{"compound": "BSb", "space_group": "F-43m", "method": "GGA-PBEsol", "shear modulus (Hill average) [GPa]": 86.97, "Young's modulus (Hill average) [GPa]": 204.8, "elastic constant C11 [GPa]": 193.6, "elastic constant C12 [GPa]": 61.99, "elastic constant C44 [GPa]": 104.8, "Poisson's ratio (Hill average)": 0.177}
{"compound": "C6Si3TaTi2", "space_group": "P3m1", "method": "PET-OMAD-S (machine-learned potential)", "shear modulus (Hill average) [GPa]": 83.77, "Young's modulus (Hill average) [GPa]": 219.0, "elastic constant C11 [GPa]": 341.2, "elastic constant C12 [GPa]": 108.1, "elastic constant C13 [GPa]": 106.4, "elastic constant C33 [GPa]": 380.9}
{"compound": "PbCdTe2", "space_group": "R-3m", "method": "MACE-MPA-0 (machine-learned potential)", "shear modulus (Hill average) [GPa]": 16.05, "Young's modulus (Hill average) [GPa]": 42.71, "elastic constant C11 [GPa]": 62.22, "elastic constant C12 [GPa]": 34.02, "elastic constant C13 [GPa]": 30.87, "elastic constant C33 [GPa]": 62.30}
{"compound": "YInAlGaO6", "space_group": "R3", "method": "MACE-MPA-0 (machine-learned potential)", "shear modulus (Hill average) [GPa]": 75.75, "Young's modulus (Hill average) [GPa]": 193.1, "elastic constant C11 [GPa]": 306.6, "elastic constant C12 [GPa]": 140.9, "elastic constant C13 [GPa]": 74.23, "elastic constant C33 [GPa]": 172.2}
{"compound": "IOY", "space_group": "P4/nmm", "method": "MACE-MPA-0+D3(BJ) (machine-learned potential)", "shear modulus (Hill average) [GPa]": 18.97, "Young's modulus (Hill average) [GPa]": 47.16, "elastic constant C11 [GPa]": 123.6, "elastic constant C12 [GPa]": 18.81, "elastic constant C13 [GPa]": 11.11, "elastic constant C33 [GPa]": 24.14}
{"compound": "AlCu12NiTi2", "space_group": "Fmm2", "method": "MACE-MPA-0 (machine-learned potential)", "shear modulus (Hill average) [GPa]": 47.45, "Young's modulus (Hill average) [GPa]": 127.7, "highest zone-centre vibration of the computed cell [cm⁻¹]": 273.9, "energy of mixing from TiCu6Al and TiCu6Ni in the Pmm2 structure [meV/atom]": -0.041, "Poisson's ratio (Hill average)": 0.346, "longitudinal speed of sound in a polycrystal [km/s]": 5.084}
{"compound": "IrMoO8Ru2", "space_group": "Pm", "method": "MACE-MPA-0 (machine-learned potential)", "shear modulus (Hill average) [GPa]": 72.15, "Young's modulus (Hill average) [GPa]": 195.7, "highest zone-centre vibration of the computed cell [cm⁻¹]": 605.4, "energy of mixing from Ru3IrO8 and Mo3IrO8 in the P2/m structure [meV/atom]": 38.88, "Poisson's ratio (Hill average)": 0.356, "longitudinal speed of sound in a polycrystal [km/s]": 6.532}
{"compound": "thortveitite-type Cd2O7V2", "method": "CHGNet 0.3.0 (machine-learned potential)", "shear modulus (Hill average) [GPa]": 18.95, "Young's modulus (Hill average) [GPa]": 52.18, "Poisson's ratio (Hill average)": 0.377, "longitudinal speed of sound in a polycrystal [km/s]": 4.645, "transverse speed of sound in a polycrystal [km/s]": 2.065, "elastic Debye temperature [K]": 281.9}
{"compound": "Al3As2Bi", "space_group": "I-4m2", "method": "PET-OMat-S (machine-learned potential)", "shear modulus (Hill average) [GPa]": 32.36, "Young's modulus (Hill average) [GPa]": 80.96}
{"compound": "Cd2S3TeZn2", "space_group": "P3m1", "method": "PET-MAD-S 1.6 (machine-learned potential)", "shear modulus (Hill average) [GPa]": 19.85, "Young's modulus (Hill average) [GPa]": 53.35, "elastic constant C11 [GPa]": 80.43, "elastic constant C12 [GPa]": 42.96, "elastic constant C13 [GPa]": 39.16, "elastic constant C33 [GPa]": 113.1}
{"compound": "HfInO6TlZr", "space_group": "Cm", "method": "MACE-MPA-0 (machine-learned potential)", "shear modulus (Hill average) [GPa]": 19.71, "Young's modulus (Hill average) [GPa]": 51.40, "highest zone-centre vibration of the computed cell [cm⁻¹]": 764.6, "energy of mixing from TlInZr2O6 and TlInHf2O6 in the Amm2 structure [meV/atom]": -1.910, "Poisson's ratio (Hill average)": 0.304, "longitudinal speed of sound in a polycrystal [km/s]": 3.583}
{"compound": "Cl2P2TiZr", "space_group": "Pm", "method": "MACE-MPA-0+D3(BJ) (machine-learned potential)", "shear modulus (Hill average) [GPa]": 12.29, "Young's modulus (Hill average) [GPa]": 31.72, "Poisson's ratio (Hill average)": 0.290}
{"compound": "O6SnTi2", "space_group": "C222", "method": "rigid-ion Morse (force field)", "shear modulus (Hill average) [GPa]": 12.91, "Young's modulus (Hill average) [GPa]": 36.82, "highest zone-centre vibration of the computed cell [cm⁻¹]": 947.1}
{"compound": "Al2AsIn3Sb4", "space_group": "Cm", "method": "PET-MAD-S 1.6 (machine-learned potential)", "shear modulus (Hill average) [GPa]": 23.89, "Young's modulus (Hill average) [GPa]": 61.48}
{"compound": "BrI2P3Zn6", "space_group": "P31m", "method": "GGA-PBEsol", "shear modulus (Hill average) [GPa]": 14.66, "Young's modulus (Hill average) [GPa]": 37.98, "highest zone-centre vibration of the computed cell [cm⁻¹]": 383.4, "energy of mixing from Zn2PI and Zn2PBr in the P3m1 structure [meV/atom]": -2.154, "Poisson's ratio (Hill average)": 0.295, "longitudinal speed of sound in a polycrystal [km/s]": 3.312}
{"compound": "BiK2O6Sb", "space_group": "R3", "method": "DFT-LDA", "shear modulus (Hill average) [GPa]": 31.40, "Young's modulus (Hill average) [GPa]": 82.24, "highest zone-centre vibration of the computed cell [cm⁻¹]": 606.5, "Poisson's ratio (Hill average)": 0.309, "longitudinal speed of sound in a polycrystal [km/s]": 4.631, "transverse speed of sound in a polycrystal [km/s]": 2.433}